First-principles data

A substitutional aluminum dopant adjacent to a substitutional gold dopant in Si (silicon) (charge +1, spin 1/2, about Cs symmetry, nucleus: Si with 3 Si at 2.33 to 2.37 Å and 1 Au at 2.45 Å, 4.12 Å from the atom with the most spin, mean of 2 alike) was studied in PBEsol on HSE06 geometries, where its integrated spin magnetization in the atom's Voronoi volume equals 0.055 electrons.
Within r2SCAN on HSE06 geometries, Ga on Si's site in α-quartz SiO2 in P3221 (charge +1, spin 1, about C1 symmetry, nucleus: O with 2 Si at 1.59 to 1.64 Å, 2.48 Å from the atom with the most spin) (remark: HSE06, which gave the structure, may spread the hole too far) is found to have an integrated spin magnetization in the atom's Voronoi volume of 0.139 electrons.
Within HSE06, a manganese-on-indium substitution in bixbyite indium oxide (charge 0, spin 2, on the In site with 6 O at a mean 2.19 Å, about C2 symmetry, nucleus: In with 6 O at 2.10 to 2.23 Å, 3.87 Å from the atom with the most spin, mean of 2 alike) is found to have an integrated spin magnetization in the atom's Voronoi volume of 0.002 electrons, a s-projected spin magnetization within the atom's PAW sphere of 0.001 electrons and a N$_p$↑ − N$_p$↓ in the atom's PAW sphere of 0.001 electrons.
Within DD-PBE0 on HSE06 geometries, a boron-on-germanium substitution adjacent to a hydrogen interstitial in zincblende Si$_{0.5}$Ge$_{0.5}$ (an ordered alloy, charge -1, spin 1/2, about C3v symmetry, nucleus: Si with 4 Ge at 2.39 to 2.41 Å, 3.71 Å from the atom with the most spin, mean of 3 alike) (remark: this charge is never the stable one; probably depends on the cell's size) is found to have an integrated spin magnetization in the atom's Voronoi volume of 0.024 electrons.